Simulation summary

## monoclinic ZrSi5C3Ge3 (Pm), pressure: 8 GPa
PBE results
density of states within about 0.4 eV of the Fermi level: 0.283 states/eV per atom

## PtPd3Si4 (R3)
r²SCAN+rVV10 results
remark: doubtful: it includes the strain energy of another functional's geometry
energy of formation: -0.33 eV/atom

## trigonal Ga2AlP2Sb (P3m1)
PBE results
elastic constant C44: 34.72 GPa
Poisson's ratio (Hill average): 0.247
Vickers hardness (empirical estimate): 5.903 GPa
longitudinal speed of sound in a polycrystal: 5.333 km/s
transverse speed of sound in a polycrystal: 3.092 km/s
elastic Debye temperature: 355.7 K

## cubic Ca3AsI3 (Pm-3m)
LDA results
elastic constant C44: 16.26 GPa
Poisson's ratio (Hill average): 0.241
longitudinal speed of sound in a polycrystal: 4.002 km/s
transverse speed of sound in a polycrystal: 2.338 km/s
elastic Debye temperature: 243.0 K

## trigonal Ti8Al4CN3 (P-3m1)
PBEsol results
energy of formation: -1.17 eV/atom

## SnGeC14 (P-4m2)
TPSS results
mean electron mass: 0.41 m_e

## rhombohedral ordered W0.5Mo0.5 (R-3m), pressure: 9 GPa
PBEsol results
remark: doubtful: the k-mesh, or the interpolation on it, may be too coarse
density of states within about 0.2 eV of the Fermi level: 0.767 states/eV per atom
mean Fermi velocity: 6.891 10⁵ m/s

## cubic NbAl12 (Im-3)
PBEsol results
density of states within about 0.4 eV of the Fermi level: 0.467 states/eV per atom

## trigonal GeSSe (P3m1)
MACE-MPA-0+D3(BJ) (machine-learned potential) results
lowest optical phonon at the zone centre (negative if imaginary): 138.5 cm⁻¹

## Hf2VSe6, 2D slab, biaxial strain ε∥ = +0.5%
PBE results
work function: 5.53 eV

## cubic ordered HgSe0.75S0.25 (P-43m), +1.2% biaxial strain parallel to (001)
PBEsol results
energy relative to the unstrained cell: 0.860 meV/atom
mean in-plane stress, positive in tension: 0.439 GPa

## tetragonal manganese metal (I4/mmm)
PBE results
density of states within about 0.4 eV of the Fermi level: 1.253 states/eV per atom
largest spin moment on one atom: 1.904 μB
experiment: Mn (γ): ordered moment 2.4 μB (for Mn, antiferromagnetic)

## HfNbV2O8 (C2/m), +2.4% biaxial strain in the (100) plane, other dimensions held
PBE results
largest spin moment on one atom: 1.467 μB
energy relative to the unstrained cell: 18.46 meV/atom
mean in-plane stress, positive in tension: 10.90 GPa

## orthorhombic ordered Hf0.75Zr0.25O2 (Amm2)
PET-OMAD-S (machine-learned potential) results
volume: 10.9 Å³/atom

## Rb6FeGe2O8 (P-1)
PBE+U results
energy of formation: -1.95 eV/atom

## PbSi5 (P3m1)
PBEsol results
energy of formation: 0.24 eV/atom

## monoclinic CdMg2O3 (Cm)
PBE results
density: 4.218 g/cm³
mean distance to the nearest neighbour: 2.024 Å
lattice constant a: 12.44 Å
lattice constant b: 3.389 Å
lattice constant c: 8.075 Å
β of the conventional cell: 104.7 °

## monoclinic H2YGaO4 (Pm), -3% biaxial strain parallel to (001)
PBE results
hole mass (harmonic mean over directions): 1.732 m_e
energy relative to the unstrained cell: 12.02 meV/atom
mean in-plane stress, positive in tension: -6.397 GPa

## orthorhombic Rh2Co3Cu3Al8 (Pmm2), under +1.12% shear between [100] and [010]
PBEsol results
density of states within about 0.4 eV of the Fermi level: 0.351 states/eV per atom
spin polarisation near the Fermi level: 3.59 %
largest spin moment on one atom: 0.385 μB
energy relative to the unstrained cell: 0.576 meV/atom
shear stress: 1.343 GPa

## cubic ordered V3Al0.5In0.5 (Pm-3)
SevenNet-l3i5 (machine-learned potential) results
energy of formation: -0.01 eV/atom

## hexagonal ZrMoN2 (P-6m2)
PBEsol results
lattice constant a: 2.940 Å
lattice constant c: 5.827 Å
density: 8.191 g/cm³
mean distance to the nearest neighbour: 2.192 Å

## CaZn3O4 (P3m1)
PBE results
volume: 13.5 Å³/atom

## monoclinic ordered In0.5Ga0.5As0.75Sb0.25 (Cm), -3% biaxial strain parallel to (001)
PET-OMAD-S (machine-learned potential) results
energy relative to the unstrained cell: 13.22 meV/atom
mean in-plane stress, positive in tension: -2.683 GPa

## Ta5P6 (P63/mcm), +1% uniaxial strain along [11-20]
PBE results
mean transverse strain: -0.274 %

## rhombohedral Li2Cl3 (R-3c)
PBE results
calculated band gap: 0.00 eV

## tetragonal ordered MnGa0.5Al0.5Sn (P4mm)
SCAN results
density of states within about 0.2 eV of the Fermi level: 0.502 states/eV per atom
spin polarisation near the Fermi level: -35.25 %
largest spin moment on one atom: 3.474 μB

## tetragonal CuCdSnO3 (P4mm)
r²SCAN+D3(BJ) results
energy of formation: -0.94 eV/atom

## HfSnS4, 2D slab
PET-MAD-S 1.6 (machine-learned potential) results
lowest optical phonon at the zone centre (negative if imaginary): 58.28 cm⁻¹

## HgSnMgO3 (Pmm2), at 12 GPa
r2SCAN results
lattice constant a: 3.195 Å
lattice constant b: 14.57 Å
lattice constant c: 3.231 Å
density: 8.646 g/cm³
mean distance to the nearest neighbour: 2.088 Å

## cadmium(II) telluride, uniaxial strain ε = +1% along [111]
PET-OMAD-S+D3(BJ) (machine-learned potential) results
energy relative to the unstrained cell: 0.492 meV/atom
uniaxial stress, positive in tension: 0.484 GPa

## orthorhombic Sr2GaAl2Ge (Pmm2), +1.5% biaxial strain parallel to (100)
PBEsol results
longest distance from Al to its first shell of neighbours: 2.532 Å
strain normal to the (100) plane: -0.657 %

## 2H-WSSe
PBE+D3(BJ) results
lattice constant a: 3.216 Å
lattice constant c: 12.44 Å
density: 8.795 g/cm³
mean distance to the nearest neighbour: 2.452 Å